First-principles data

| Formula | Space group | Case | Method | Remark | Result |
|---|---|---|---|---|---|
| CuHg2BSe4 | I-4 | Al-for-B substitution, 1 in 5 | HISS+SOC | - | theoretical widest gap in the density of states around EF 1.153 eV; theoretical electronic gap between occupied and empty levels 1.153 eV |
| platinum silver sulfide (Pt2AgS4) | I41/amd | Cl-for-S substitution, 1 in 16 | HSE12s | - | electronic density of states near the Fermi level (within about 0.4 eV) 0.165 states/eV per atom |
| Cs3Ag2Cl3Br2 | I4/mmm | (100) surface, 5.1 Å film | DFT-HSE06 | - | theoretical lowest direct band-gap energy E_dir 4.169 eV |
| TiRu2NiAl2 intermetallic | P4mm | Sn-for-Al substitution (next to 5 Al, 4 Ni, 4 Ru and 1 Ti), 1 in 8 | PET-MAD-S 1.6 (machine-learned potential) | - | energy of substitution 1.29 eV |
| ordered Ta3W0.5Mo0.5 | I4/mmm | neutral Mo vacancy, 32-atom cell, from the pure elements | DFT-PBEsol | - | ΔEf 3.21 eV |
| Bi3Te2Se2 | C2/m | (110) surface, 8.3 Å film | DFT-PBEsol | - | electronic density of states near the Fermi level (within about 0.2 eV) 0.253 states/eV per atom |
| delafossite AgInO2 | R-3m | Ca substituting for Ag, 1 in 7 | DFT (LDA) | doubtful: it includes the strain energy of another functional's geometry | energy of substitution -3.71 eV |
| VMoS3Se | Cm | - | HSE06+D3(BJ) | - | magnetic moment 0.17 μB/atom |